Q: What does r2SCAN+rVV10 give for the reaction Si-O + CH3OH → Si-OCH3 + H-O of one molecule with one Si-O bond in a-Zn2SiO4 (single typical site, bond length 1.65 Å, target Si coordination: 4 O, leaving O coordination: 1 Si and 2 Zn, angles to the bond at O: 90°, 161°) (remark: a learned potential made the glass; other bonds change too; includes a lasting rearrangement of the glass)?
A: The ZPE(pre-reaction complex) − ZPE(free molecule) − ZPE(empty glass) is 0.15 eV.